Ir3SiY2 (R-3m, no. 166), (11-23) slab by r2SCAN → vacuum work function 3.8 eV
Ni3Si (Pm-3n), (221) surface, no spin by r2SCAN → vacuum work function 4.8 eV
GaN2Zr4 (Cmcm, no. 63), (130) slab by r2SCAN → vacuum work function 3.6 eV
Fe2Ge (P-62m, no. 189), (30-32) slab by r2SCAN → vacuum work function 4.4 eV
Ge4LaY2 (Immm, no. 71), (114) slab by r2SCAN → vacuum work function 3.5 eV
RhY3 (Pnma, no. 62), (021) slab by r2SCAN → vacuum work function 3.1 eV
Co2Ge3Sc3 (Cmcm, no. 63), (010) slab by r2SCAN → vacuum work function 3.4 eV
Al3Sc7 (Immm, no. 71), (012) slab by PBEsol → vacuum work function 3.5 eV
Rh3Te2 (Cmcm, no. 63), (110) slab by r2SCAN+rVV10 → vacuum work function 4.7 eV
Hf8ON2 (C2/m), (100) surface by r2SCAN → vacuum work function 3.5 eV
CoLaNi4 (Cmmm, no. 65), (201) slab by r2SCAN → vacuum work function 3.6 eV
Tb2NiSi3 (P6/mmm), (10-11) surface, no spin by r2SCAN → vacuum work function 3.2 eV